At the r2SCAN level, Zr15VO32 in P1 (remark: the magnetic order is undecided) shows a largest atomic moment of 0.75 μB, a magnetisation of 0.02 T and a lead of parallel spins over the best other order of 0.0 meV per magnetic atom.